DFT results

| formula | symmetry | case | method | remark | Franck–Condon relaxation energy in charge state +2 after a vertical transition from charge state +1 [eV] | Huang–Rhys factor in charge state +2, starting from the geometry of charge state +1 | 1D effective phonon energy ħΩ, charge +2, +2/+1 CCD [meV] | Franck–Condon relaxation energy in charge state +1 after a vertical transition from charge state +2 [eV] | Huang–Rhys factor in charge state +1, starting from the geometry of charge state +2 | 1D effective phonon energy ħΩ, charge +1, +2/+1 CCD [meV] |
|---|---|---|---|---|---|---|---|---|---|---|
| InGaZnO4 (indium gallium zinc oxide) | P2/m | Si–F complex (Si_{Ga}–F_{i}), ordered cation arrangement, net magnetization 2 μB (q = +2), 1 μB (q = +1) | HISS | the same atoms are lower as another defect; the pair isn't bound at some charges; such values missed their lab check | 1.25 | 42 | 26 | 1.46 | 43 | 31 |